Calculated properties

r2SCAN predicts that orthorhombic strontium copper hydride (SrCuH3) in Cmc21 has an electron effective mass of 0.58 m_e.
optB86b-vdW gives cubic lanthanum silver sulfide (La5AgS8) in F-43m an electron effective mass of 0.75 m_e.